First-principles data

C13H16F3NO (P-1) / r2SCAN+SOC / spin splitting of the valence band 0.00 meV / valence-band spin-splitting coefficient α 0.00 eV Å / SOC-induced conduction-band spin splitting 0.00 meV / SOC-induced spin-splitting parameter α (conduction band) 0.00 eV Å
AuSc2Si2 (C2/m) / r²SCAN / average volume per atom 17.8 Å3/atom